Calculated properties

Formula; Symmetry; Case; Theory; Remark; Result
β-Si3N4; P63/m; C on Si's site next to a vacancy of N, in its lowest form at each charge; hybrid DFT (HSE06); not checked against measurements; "hydrostatic strain-induced shift in formation energy for charge state q = +1 at ΔV/V = -1.5%, with E_F at the valence band maximum -258 meV; hydrostatic strain-induced shift in formation energy for charge state q = +1 at ΔV/V = +1.5%, with E_F at the valence band maximum 234 meV; formation energy at -2% (001) biaxial strain relative to the unstrained crystal, charge state +1, Fermi level at the valence band maximum -395 meV; formation energy at +2% (001) biaxial strain relative to the unstrained crystal, charge state +1, Fermi level at the valence band maximum 201 meV; strain-induced shift in formation energy for the lowest-energy defect orientation, uniaxial stress along [100], -1% strain, q = +1, E_F = E_VBM -184 meV; strain-induced shift in formation energy for the lowest-energy defect orientation, uniaxial stress along [100], +1% strain, q = +1, E_F = E_VBM -51 meV"
gaseous PtOBr⁻; -; triplet, anion of: bromooxoplatinum; ωB97M-V//ωB97X-D3(BJ); the singlet is spin-contaminated, so the true gap is probably about twice this; electronic energy of the singlet state with respect to the triplet state 0.35 eV
atomic F adsorbed on hydroxylated α-Al2O3(0001), with 15.3 bridging OH per nm²; -; coverage 0.73 per nm²; rev-vdW-DF2//r2SCAN+rVV10; "not checked against measurements; at best metastable, as a reacted form is lower in r2SCAN+rVV10"; "E_ads (negative for stable adsorption) -1.71 eV; adsorption energy relative to ½ F2 -0.53 eV"
HF adsorbed on Ge(111)-(1×1)-Cl with monolayer Cl termination of the top Ge atoms; -; coverage 0.80 per nm², intact; r2SCAN+rVV10; -; "adsorbate net charge from Bader analysis -0.02 e; adsorption-induced change in vacuum level, ΔE_vac 0.48 eV"
amorphous HfO2 surface with an OH density of 6.7 nm⁻²; -; "tetrakis(tert-butoxo)hafnium adsorbed on a full inhibitor layer of bis(dimethylamino)dimethylsilane (bound by SiMe2(NMe2)2 + H* → SiC4H12N* + C2H7N; 1.7 per nm²), 1.19 nm² cell"; optB88-vdW//r2SCAN+rVV10; "not checked against measurements; crowded by its periodic images; one patch of a glass that a learned potential made"; molecular adsorption energy (negative if bound) -1.56 eV
SiH3(NEt2) adsorbed on Ru(0001), with a full layer of H in fcc hollows; -; coverage 0.99 per nm², intact; vdW-DF2; -; shortest Si(adsorbate)-Ru(surface) bond length 2.48 Å
Y–Sc co-doped polar o-phase Hf0.5Zr0.5O2 (Pca2_1) with Y on 3.12% and Sc on 3.12% of cation sites, compensated by vacancies on 1.56% of O sites; -; stress-free, one quasi-random Hf15Zr15YScO63 cell, single domain, axis 1 the long one and 3 along the polarization as counted from fluorite; DFT (LDA); not checked against measurements; "stress-form piezoelectric constant (e33) -1.46 C/m²; stress-form piezoelectric constant (e31) -0.95 C/m²; stress-form piezoelectric constant (e32) -1.36 C/m²; stress-form piezoelectric constant (e15) -0.12 C/m²; stress-form piezoelectric constant (e24) 0.74 C/m²"
gaseous FeCl(CO)4; -; name: tetracarbonylchloroiron; ωB97M-V//ωB97X-D3(BJ); "not checked against measurements; far from the other functionals; a ground state's spin is unsure"; adiabatic ionisation energy 7.92 eV
clean C54-TiSi2(001) surface; -; "reaction Ru(dmpd)2 → C14H21Ru* + H* (by C-H scission; Ru(dmpd)2 = bis(2,4-dimethylpentadienyl)ruthenium), 1.57 nm² cell"; r2SCAN+rVV10; "not checked against measurements; other bonds change too; the slab has a lower form"; ΔE_rxn (separated reactants → adsorbed products, surface annealed) -2.96 eV
gas-phase ion-pair dissociation e⁻ + LuOF → LuO⁺ + F⁻ + e⁻; -; -; ωB97M-V//ωB97X-D3(BJ); not checked against measurements; 0 K thermochemical threshold energy 9.19 eV
reaction Al(acac)(CH3)* → Al(acac)* + CH3* on Mo(111); -; acac: acetylacetonate; r2SCAN+rVV10//rev-vdW-DF2; this method puts whole depositions too far uphill; ΔE_rxn (species adsorbed separately) 0.15 eV
methylated amorphous SiO2 with 2.8 Si-CH3/nm² and 1.4 OH/nm² (model of SiOCH); -; MoCl5 adsorbed, 1.45 nm² cell, gas at 10 Pa; transition-state theory on r2SCAN+rVV10; "not checked against measurements; one patch of a glass that a learned potential made; the slab may have a lower form"; lg θ_eq for molecular adsorption at 250 °C, with no reactions considered -6.7
gas-phase reaction BiMe2(NEt2) → BiMe2 + NEt2; -; -; a collision-limit estimate on r2SCAN-D4//PBE0-D3(BJ); not checked against measurements; "log10 k_∞ (s⁻¹), upper bound, 200 °C 2.7; log10 k_∞ (s⁻¹), upper bound, 300 °C 5.6; log10 k_∞ (s⁻¹), upper bound, 400 °C 7.6"
H/Si(111) at a coverage of one H on each first-layer Si; -; reaction Si-H* + BCl3 → Si-BCl2* + HCl (ligand exchange on a hydrogen-ended surface), 1.15 nm² cell; rev-vdW-DF2//r2SCAN+rVV10; not checked against measurements; "reactant adsorption energy (negative if bound) -0.27 eV; overall reaction energy ΔE (isolated reactants → isolated products) 0.55 eV; E(adsorbed products before desorption) − E(separated reactants) 0.39 eV; ΔE for desorption of the volatile product 0.15 eV"
amorphous phase of In-Ga-Zn-O with 3:1:2 cation stoichiometry; -; O atom (bonded to 4 In at 2.08 to 2.63 Å), defect-free, quenched sample 6; LAK on r2SCAN geometries; "such values missed their lab check; a learned potential made the glass"; ¹⁷O QCC (C_Q) -2.51 MHz
transition state of the gas-phase reaction Hf(CH3)2Cp2 + cyclo[NHSiH2NHSiH2] → Hf(cyclo[NSiH2NHSiH2])(CH3)Cp2 + CH4; -; "singlet path; second reactant: a molecular model of a silazane ring of two Si; surface modeled: silicon nitride"; ωB97X-D3(BJ); -; "modulus of the imaginary frequency ω‡ 1186 cm-1; additional inter-reactant Hf–H bond distance 2.13 Å; Mayer bond order of the additional Hf–H bond between the two reactants 0.23; Σq_Hirshfeld (atoms of reactant 1) 0.09 e"
Sn segregated to the coincidence interface between Cu(111) and Al-terminated wurtzite AlN(0001); -; one solute atom per 0.72 nm², matched at 13:9 surface cells, rotated by 13.9°, AlN strained by -2.2% and -2.2%; DFT (r2SCAN); "this method missed its lab check; an idealized interface, with no sites tried inside the AlN; the conductor would break within itself first"; "Rice-Wang change in work of separation per solute atom, solute on the Cu fracture surface (negative if embrittling) -1.11 eV; ΔW_sep (solute on the Cu fracture surface) -0.25 J/m2"
thermal ALD of RuSi with RuH2(PF3)4 as the first precursor and SiH3Cl as the co-reactant on the Ru/Si-terminated (110) face of CsCl-structured RuSi; -; doses: 10 Pa for 2 s then 100 Pa for 10 s, with 5 s purges; a mean-field microkinetic model on rev-vdW-DF2 (worse than guessing on published processes); "this model missed its lab check; growth from the precursor alone may be false; some by-products' volatility is assumed; saturation is unsure, as dense layers rebuild the surface; self-limited growth, off the film's composition; the precursor alone deposits more if its residues can form a compound; growth that counts as self-limited may still rise with the dose"; "net growth per cycle (GPC) of Ru at 400 °C 3.6 atoms/nm²; net growth per cycle (GPC) of Si at 400 °C 5.5 atoms/nm²"
gaseous Zr(NMe2)3; -; name: tris(dimethylamido)zirconium; r2SCAN-D4//ωB97X-D3(BJ); "not checked against measurements; more diffuse functions might bind the anion more"; "electron affinity E(optimized neutral) − E(optimized anion) 0.06 eV; vertical detachment energy of the anion 0.03 eV"
stepped silicon (001)-(2×1) surface, rebonded SB edge structure, all other surface sites capped by H; -; reaction CH3* + H* → CH4(g) (recombinative desorption) at the two atoms of the upper terrace's last dimer (Si-CH3 and Ge-H), 4.73 nm² cell; transition-state theory on HSE06-D3(BJ)//r2SCAN+rVV10; r2SCAN+rVV10 missed its lab check on barriers; "decadic logarithm of the kinetic constant for passing over the barrier, k in s⁻¹, at 400 °C -5.0; decadic logarithm of the kinetic constant for passing over the barrier, k in s⁻¹, at 600 °C -0.8; decadic logarithm of the kinetic constant for passing over the barrier, k in s⁻¹, at 800 °C 1.9; decadic logarithm of the kinetic constant for passing over the barrier, k in s⁻¹, at 1000 °C 3.8"
second intermediate in the aqueous cleavage of the Si-N bond of Si(NH2)2-NH in the ring Si(NH2)2NH(SiH2NH)2 (a cluster model of silicon nitride) by H3PO4; -; "3 further explicit waters, etchant at 1 mol/L, associative path; at this point: adduct"; B3LYP-D4/C-PCM; -; "Si–N(leaving group) distance 1.991 Å; interatomic distance between Si and O in the new bond 1.672 Å; angle between the newly bound group and the leaving group at the reaction center 86 °"
4H-carborundum; -; F interstitial, 4H polytype, charge -1, atom: F with 3 Si at 1.87 Å and 6 C at 2.26 to 2.29 Å, part of the defect; DFT (r2SCAN); -; QTAIM atomic charge of F in the ground state -0.98 e
bare W(110) as against amorphous SiO2 with 4.1 × 10¹⁴ OH/cm²; -; "initial uptake of HfCl4 after the inhibitor butyl(dimethylamino)dimethylsilane (100 Pa; a layer with a one-molecule gap in each cell wherever it stays), precursor at 10 Pa"; transition-state theory on optB88-vdW//r2SCAN+rVV10 (no better than guessing on published processes); "r2SCAN+rVV10 missed its lab check on sticking probabilities; first steps on ideal surfaces, not a film's selectivity; one patch of a glass that a learned potential made; the slab has a lower form; this approach missed its lab check on selectivity; uptake on SiO2 may be too high; uptake on W(110) is rough"; "lg of the substrate-to-substrate uptake rate ratio, W(110) divided by SiO2, T = 150 °C 0.0; lg of the substrate-to-substrate uptake rate ratio, W(110) divided by SiO2, T = 250 °C -0.2; lg of the substrate-to-substrate uptake rate ratio, W(110) divided by SiO2, T = 350 °C -0.3"
parallel-stacked PtSe2 (top)/HfS2 (bottom) bilayer in the AbC AbC configuration; -; sites lettered from the bottom, anions in capitals, strained to a common lattice; DFT (LDA); not checked against measurements; "distance from the top atomic plane of the lower layer to the bottom atomic plane of the upper layer 2.774 Å; electrostatic potential difference (vacuum above minus vacuum below) -39.9 mV; rigid-layer shear (C) mode frequency 19.0 cm-1; interlayer breathing mode frequency in the rigid-layer approximation 30.9 cm-1"